- ScGaO3 (P63/mmc): PBEsol cell parameter a 3.298 Å, lattice parameter c 12.22 Å, mass density 4.693 g/cm³, average nearest-neighbour interatomic distance 2.031 Å, smallest interatomic separation 1.904 Å
- La6InGe2 (P-62m): r2SCAN cell parameter a 8.398 Å, lattice parameter c 4.565 Å, mass density 6.513 g/cm³, average nearest-neighbour interatomic distance 3.167 Å, avg. distance from Ge to its 9 NNs 3.269 Å
- Ba2CaF6 (Immm), (0 1 0)-oriented surface, 11.9 Å film: r2SCAN VBM depth below vacuum 6.84 eV
- BaPt2As2 (I4/mmm): r2SCAN cell parameter a 4.539 Å, lattice parameter c 20.41 Å